Computed values

We ran vdW-DF-cx on ZrIr2Cu (P4/mmm, No. 123) (remark: doubtful: the average over energy may be far from the value at the Fermi level itself, and can even change the other way) and found that its electronic density of states near the Fermi level (within about 0.4 eV) is 0.726 states/eV per atom.
When V2Ru2CoNiPt2 (Pmmm, No. 47) ((1,1) superlattice) is calculated with DFT-r2SCAN, the electronic density of states near the Fermi level (within about 0.4 eV) is 0.846 states/eV per atom.
When ZrTaC2 (R-3m, No. 166) ((2,2) superlattice) is calculated with DFT-PBEsol, the electronic density of states near the Fermi level (within about 0.4 eV) is 0.265 states/eV per atom, the Hill shear modulus is 207.3 GPa, the E_VRH is 501.3 GPa, the Poisson's ratio (Hill) is 0.209, the isotropic aggregate V_P is 7.346 km s⁻¹ and the speed of sound (shear waves, polycrystal) is 4.454 km s⁻¹.
When HfW2N (P4/nmm, No. 129) is calculated with DFT-r2SCAN, the electronic density of states near the Fermi level (within about 0.4 eV) is 0.446 states/eV per atom.
We ran DFT-PBEsol on NbMoAs4 (P2/c, No. 13) ((2,2) superlattice) and found that its electronic density of states near the Fermi level (within about 0.4 eV) is 0.389 states/eV per atom.
We ran DFT-r2SCAN on Cr2FeGa (Immm, No. 71) and found that its electronic density of states near the Fermi level (within about 0.4 eV) is 0.784 states/eV per atom.
When Na2TiAlTe4 (P-3m1, No. 164) ((2,2) superlattice) is calculated with vdW-DF2, the electronic density of states near the Fermi level (within about 0.4 eV) is 0.453 states/eV per atom, the DOS spin polarization near E_F is 74.04 % and the highest spin magnetic moment among all atomic sites is 0.882 Bohr magnetons.
We ran vdW-DF3-opt1 on TiMo (Pmmm, No. 47) ((1,1) superlattice) and found that its electronic density of states near the Fermi level (within about 0.4 eV) is 1.210 states/eV per atom.
When HfSnPb (Amm2, No. 38) ((1,1) superlattice) is calculated with LAK, the electronic density of states near the Fermi level (within about 0.4 eV) is 0.368 states/eV per atom.
When Sc6SiGeS4 (Pmmn, No. 59) ((2,2) superlattice) is calculated with DFT-r2SCAN, the electronic density of states near the Fermi level (within about 0.4 eV) is 0.310 states/eV per atom.
We ran DFT-r2SCAN on MgCdTeSe (P4mm, No. 99) ((2,2) superlattice) and found that its electronic density of states near the Fermi level (within about 0.4 eV) is 0.115 states/eV per atom.
When CuNi (P-3m1) (2 + 2 superlattice) is calculated with SOGGA, the electronic density of states near the Fermi level (within about 0.4 eV) is 1.122 states/eV per atom, the DOS spin polarization near E_F is -37.13 % and the highest spin magnetic moment among all atomic sites is 0.394 Bohr magnetons.
We ran DFT-PBEsol on Mn2Co4AlGe (P4/nmm, No. 129) ((2,2) superlattice) and found that its electronic density of states near the Fermi level (within about 0.4 eV) is 0.495 states/eV per atom, its DOS spin polarization near E_F is 70.81 %, its highest spin magnetic moment among all atomic sites is 2.852 Bohr magnetons, its magnetocrystalline anisotropy per atom (positive favours an easy axis over an easy plane) is 0.003 meV/atom, its magneto-crystalline anisotropy energy (MAE) per volume (positive values favour an easy axis) is 0.047 MJ/m³ and its μ_orb of the most magnetic element is 0.015 Bohr magnetons.
We ran optB86b-vdW on CaNiPdGeSi (Pma2, No. 28) ((2,2) superlattice) and found that its electronic density of states near the Fermi level (within about 0.4 eV) is 0.515 states/eV per atom.
When PdGa (Pm-3m, No. 221) is calculated with DFT-r2SCAN, the electronic density of states near the Fermi level (within about 0.4 eV) is 0.339 states/eV per atom, the Hill shear modulus is 29.13 GPa, the E_VRH is 82.19 GPa, the elastic modulus C11 is 174.2 GPa, the elastic modulus C12 is 143.4 GPa and the elastic modulus C44 is 44.53 GPa.
When Ti2CrCo (P4/mmm, No. 123) is calculated with DFT-r2SCAN, the electronic density of states near the Fermi level (within about 0.4 eV) is 0.903 states/eV per atom.
When TaNbN2 (Pbcm) (2 + 2 superlattice) is calculated with DFT-PBEsol, the electronic density of states near the Fermi level (within about 0.4 eV) is 0.199 states/eV per atom, the Hill shear modulus is 220.2 GPa, the E_VRH is 546.6 GPa, the Poisson's ratio (Hill) is 0.241, the isotropic aggregate V_P is 7.334 km s⁻¹ and the speed of sound (shear waves, polycrystal) is 4.283 km s⁻¹.
When Mg4NiPdAl2 (P-6m2, No. 187) ((3,3) superlattice) is calculated with DFT-HSE06 (remark: doubtful: the k-mesh, or the interpolation on it, may be too coarse), the electronic density of states near the Fermi level (within about 0.4 eV) is 0.272 states/eV per atom.
When D019 Ti3Sn (P63/mmc, No. 194) is calculated with DFT (LDA), the electronic density of states near the Fermi level (within about 0.4 eV) is 1.277 states/eV per atom.
When β-Ti3Au (Pm-3n) is calculated with HSE12, the electronic density of states near the Fermi level (within about 0.4 eV) is 0.547 states/eV per atom.
We ran SCAN+rVV10 on TaN (P-62m, No. 189) and found that its electronic density of states near the Fermi level (within about 0.4 eV) is 0.106 states/eV per atom.
When Zr3Pb (P63/mmc, No. 194) is calculated with optB88-vdW, the electronic density of states near the Fermi level (within about 0.4 eV) is 1.042 states/eV per atom.
When MnV2Mo (Immm, No. 71) is calculated with mBEEF, the electronic density of states near the Fermi level (within about 0.4 eV) is 0.674 states/eV per atom.
When orthorhombic PdGe is calculated with HISS, the electronic density of states near the Fermi level (within about 0.4 eV) is 0.201 states/eV per atom.